Computed values

PBE gives GePbCSn (space group Pmm2) a formation energy per atom of 0.8 eV atom⁻¹.
SevenNet-0 (machine-learned potential) gives MnVBi$_2$ (space group P-3m1, No. 164) a formation energy per atom of 0.3 eV atom⁻¹.
MS2 predicts that SnGe (space group P6$_3$mc, No. 186) (remark: doubtful: it includes the strain energy of another functional's geometry) has a formation energy per atom of 0.0 eV atom⁻¹.
SevenNet-l3i5 (machine-learned potential) predicts that a 2D sheet of ZrTe$_5$ has a formation energy per atom of -0.5 eV atom⁻¹.
LDA predicts that CsKMgTe$_2$ (space group P-4m2, No. 115) has a formation energy per atom of -0.7 eV atom⁻¹.
PBE predicts that IrCoAl$_2$ (space group P2$_1$, No. 4) (remark: doubtful: it includes the strain energy of another functional's geometry) has a formation energy per atom of -0.6 eV atom⁻¹.
LDA gives SnZrNb2S8 (space group P3m1) (remark: doubtful: it includes the strain energy of another functional's geometry) a formation energy per atom of -1.2 eV atom⁻¹.
PBE gives Cs$_2$AgCoF$_6$ (space group Fm-3m, No. 225) (remark: doubtful: it includes the strain energy of another functional's geometry) a formation energy per atom of -2.1 eV atom⁻¹.
PBE predicts that Sc3Fe20B6 (space group Fm-3m) has a formation energy per atom of -0.3 eV atom⁻¹.
PET-OMat-S (machine-learned potential) gives TiWMo₂S₈ (space group P3m1) (remark: doubtful: it includes the strain energy of another functional's geometry) a formation energy per atom of -0.9 eV atom⁻¹.
r²SCAN predicts that SrY (space group Cmmm, No. 65) has a formation energy per atom of 0.2 eV atom⁻¹.
PBE gives TiPdSi$_2$ (space group Pmc2$_1$, No. 26) a formation energy per atom of -0.5 eV atom⁻¹.